First-principles data

reaction Al(CH3)2Cl* → Al(CH3)2* + Cl* on Al-terminated θ-CuAl2(001) precovered with 8.2 Cl per nm², in-plane cell area 1.46 nm² by harmonic transition-state theory on rev-vdW-DF2 (remark: this method missed its lab check on clean surfaces' barriers; the surface itself rearranges; the layer rearranges into a higher form than its reference, and a lower one may exist; only an estimate, as no saddle converged; may be too fast, as any rise to the separated fragments isn't counted) => base-10 logarithm of the forward reaction rate constant in s⁻¹ at 200 °C -4.5, base-10 logarithm of the forward reaction rate constant in s⁻¹ at 300 °C -2.0, base-10 logarithm of the forward reaction rate constant in s⁻¹ at 400 °C -0.2, log₁₀ of the reaction probability per gas-surface collision at 300 °C, without blocking by the layer -15.4
reaction N₂* → 2 N* on Si-terminated Mo₅Si₃(110) by harmonic transition-state theory on rev-vdW-DF2 (remark: this method missed its lab check on barriers) => base-10 logarithm of the forward reaction rate constant in s⁻¹ at 200 °C -0.6, base-10 logarithm of the forward reaction rate constant in s⁻¹ at 300 °C 1.6, base-10 logarithm of the forward reaction rate constant in s⁻¹ at 400 °C 3.2, log10 kb (s⁻¹ per site, unit coverages) at 300 °C -10.2, log10 of the reaction probability per gas-surface collision at 300 °C -10.0